According to optB88-vdW//r2SCAN+rVV10, tetrakis(dimethylamido)hafnium adsorbed on a full inhibitor layer of aniline (bound by aniline → aniline*; 0.9 per nm²) on amorphous Al<sub>2</sub>O<sub>3</sub> surface with 7.2 F atoms per nm² (cell footprint 1.11 nm²) (remark: not checked against measurements; one patch of a glass that a learned potential made; the slab has a lower form) has a molecular adsorption energy (negative if bound) of -1.68 eV.
At the r2SCAN+rVV10 level, the reaction Ru(EtCp)2 → C14H17Ru* + H* (by C-H scission, on the surface's metal atoms; Ru(EtCp)2 = bis(ethylcyclopentadienyl)ruthenium) on bare tetragonal W2N(001), of the β-Mo2N type (1.46 nm² cell) (remark: not checked against measurements; its electronic state is in doubt; the slab has a lower form) shows a reaction energy (from the separated reactants to the adsorbed products, with the surface annealed) of -4.94 eV.
At the r2SCAN+rVV10 level, the reaction [CH3O]* + Mo(CO)6 → [CH3O]Mo(CO)5* + CO at a full inhibitor layer of trimethoxy(propyl)silane (bound by Si(nPr)(OMe)3 → SiC5H13O2* + CH3O*; 1.7 per nm²) on clean TiN(100) (cell footprint 1.78 nm²) (remark: an unconfirmed saddle) shows a Bader charge of the reacting O atom at the transition state of -1.15 e, a Bader charge of the reacting Mo atom at the transition state of 1.43 e and a Bader charge of the reacting C atom at the transition state of 1.05 e.
At the transition-state theory on optB88-vdW//r2SCAN+rVV10 level, the reaction O-[C3H9Si]* + Mn(iPr-amd)2 → O-Mn(iPr-amd)* + [C3H9Si]iPr-amd (Mn(iPr-amd)2 = bis(N,N'-diisopropylacetamidinato)manganese) at a full inhibitor layer of (dimethylamino)trimethylsilane (bound by SiMe3(NMe2) + H* → SiC3H9* + C2H7N; 0.7 per nm²) on methylated a-SiO<sub>2</sub> (SiOCH model) with 2.8 Si-CH<sub>3</sub> and 1.4 OH per nm² (lateral cell area 1.45 nm², under 10 Pa of gas) (remark: not checked against measurements; one patch of a glass that a learned potential made; the slab may have a lower form; with estimated vibrations) shows a log10 of the rate constant of the reaction from the adsorbed state in s⁻¹ (250 °C) of -12.5.
According to optB88-vdW//r2SCAN+rVV10, dicobalt hexacarbonyl tert-butylacetylene adsorbed on amorphous Si<sub>3</sub>N<sub>4</sub> surface with 4.3 NH<sub>2</sub> nm⁻² and 4.3 NH nm⁻² (cell footprint 1.16 nm²) (remark: not checked against measurements; a lower, reacted state exists; one patch of a glass that a learned potential made; the slab has a lower form) has a molecular adsorption energy (negative if bound) of -1.14 eV.
According to transition-state theory on HSE06-D3(BJ)//r2SCAN+rVV10, the reaction O-H* + Hf(NMe2)4 → O-Hf(NMe2)3* + HNMe2 (Hf(NMe2)4 = tetrakis(dimethylamido)hafnium) at a full inhibitor layer of bis(dimethylamino)dimethylsilane (bound by SiMe2(NMe2)2 + H* → SiC4H12N* + C2H7N; 1.7 per nm²) on a-HfO<sub>2</sub> with an OH site density of 6.7 sites/nm² (lateral cell area 1.19 nm², under 10 Pa of gas) (remark: not checked against measurements; from a constrained structure, not a true saddle; includes a rearrangement of the surface; one patch of a glass that a learned potential made; the top may be a constrained point on the way into the layer; with estimated vibrations) has a Arrhenius activation energy of the reaction from the adsorbed state (250 °C) of 1.02 eV, a log10 of the rate constant of the reaction from the adsorbed state in s⁻¹ (250 °C) of -1.6, a log10 of the reverse rate constant in s⁻¹ (250 °C) of 2.5 and a log10 of the reaction probability per collision (250 °C) of -11.9.
At the r2SCAN+rVV10 level, the reaction Ir(acac)3 → C15H20IrO6* + H* (by C-H scission; Ir(acac)3 = tris(acetylacetonato)iridium) at a full inhibitor layer of (dimethylamino)trimethylsilane (bound by SiMe3(NMe2) → SiC5H14N* + ½ H2; 1.9 per nm²) on bare (0001) face of ruthenium (cell footprint 1.57 nm²) (remark: an unconfirmed saddle; may include the layer's own decomposition; the inhibitors move aside, over an unknown barrier) shows a reacting H-Ru distance at the transition state of 1.72 Å.
At the optB88-vdW//r2SCAN+rVV10 level, the reaction Mo(PhEt)2 → Mo(PhEt)* + PhEt (Mo(PhEt)2 = bis(ethylbenzene)molybdenum) on OH-terminated a-WO<sub>3</sub> (4.1 OH/nm²) as a model for tungsten native oxide (cell footprint 1.46 nm²) (remark: r2SCAN+rVV10 missed its lab check on barriers; a lower path may exist; an electron probably moves on adsorption; from a constrained structure, not a true saddle; its electronic state is in doubt; one patch of a glass that a learned potential made; the adsorbed molecule is an ion) shows an activation barrier (from the adsorbed state) of 0.90 eV.
At the transition-state theory on r2SCAN+rVV10 level, the reaction O-H* + MoO2Cl2 → O-MoOCl2(OH)* on hydroxylated h-La<sub>2</sub>O<sub>3</sub>(0001) with 10.0 OH nm⁻² (lateral cell area 1.20 nm², under 10 Pa of gas) (remark: this method missed its lab check on sticking probabilities; a higher saddle may lie on the way; includes a surface proton's move; other bonds change too; the product can fall back, so it assumes a further step that takes 1 s; the saddle may be that of another motion; the slab has a lower form; the surface has many forms, and lower ones may exist; with estimated vibrations) shows a log10 of the net rate per site in s⁻¹, ignoring competing reactions (150 °C) of -9.1, a log10 of the net rate per site in s⁻¹, ignoring competing reactions (250 °C) of -7.3, a log10 of the net rate per site in s⁻¹, ignoring competing reactions (350 °C) of -6.1 and a log10 of the net rate per site in s⁻¹, ignoring competing reactions (450 °C) of -5.2.
At the transition-state theory on optB88-vdW//r2SCAN+rVV10 level, the reaction Zr(NMe2)4 → Zr(NMe2)3* + NMe2* (Zr(NMe2)4 = tetrakis(dimethylamido)zirconium) at a full inhibitor layer of butanethiol (bound by BuSH → C4H9S* + ½ H2; 6.1 per nm²), less one molecule per cell, on bare W(110) (1.48 nm² cell, gas at 10 Pa) (remark: not checked against measurements; a surface atom is drawn up, over an unknown barrier; from a constrained structure, not a true saddle; the final products' energy is unknown; the reference layer relaxed to a lower form; with estimated vibrations) shows a log10 of the net rate per site in s⁻¹, ignoring competing reactions (150 °C) of -61.0, a log10 of the net rate per site in s⁻¹, ignoring competing reactions (250 °C) of -50.6 and a log10 of the net rate per site in s⁻¹, ignoring competing reactions (350 °C) of -43.5.
At the transition-state theory on HSE06-D3(BJ)//r2SCAN+rVV10 level, RuO4 adsorbed on 2×1-reconstructed Ge(100) with both atoms of each dimer terminated by one H apiece (lateral cell area 1.28 nm², under 10 Pa of gas) (remark: not checked against measurements; an electron probably moves on adsorption; its electronic state is in doubt) shows a log10 of the equilibrium fractional coverage by the intact molecule, ignoring reactions (250 °C) of -6.7.
At the rev-vdW-DF2//r2SCAN+rVV10 level, the reaction O-H* + MoF6 → O-MoF5* + HF (with that O pulled off the surface in the product's settled form) on a-InGaZnO<sub>4</sub> with an OH site density of 6.9 sites/nm² (cell footprint 1.16 nm²) (remark: r2SCAN+rVV10 missed its lab check on barriers; a lower, reacted state exists; includes a rearrangement of the surface; one patch of a glass that a learned potential made; other bonds change too; the slab has a lower form) shows an activation barrier (from the adsorbed state) of 1.02 eV.